Calculated properties

According to RPBE//r²SCAN+rVV10, the reaction Cl* + H* → HCl(g) (recombinative desorption) at facing atoms of two dimer rows (Si-Cl and Si-H) on Si(001)-(2×1), bare except at the reaction site (2.36 nm² supercell) (remark: r2SCAN+rVV10 missed its lab check on barriers; a spin crossing wasn't calculated; a state with two lone dangling bonds may have a lower, spin-polarized form) has a forward activation energy of 1.94 eV, an activation energy of the reverse reaction starting from the adsorbed products of 0.05 eV and an effective energy barrier including the desorption step (largest climb from any state to any later state) of 1.94 eV.
According to ωB97M-V//r²SCAN+rVV10 with a CCSD(T) cluster correction, the ligand transfer F* + GeCl4 → Cl* + GeFCl3, which hands Cl to a top Si atom (originally bonded to 3 O and 1 F) on crystalline SiO2 in the α-cristobalite form, (101) face, with 4.9 F atoms/nm² (1.63 nm² supercell) (remark: r2SCAN+rVV10 missed its lab check on barriers) has a barrier height measured from the adsorbed state of 2.36 eV, a transition-state energy relative to the separated reactants of 1.97 eV, an Ea,rev (from the adsorbed products) of 1.61 eV and an overall activation barrier including product desorption (maximum energy increase from any state to a subsequent one) of 2.36 eV.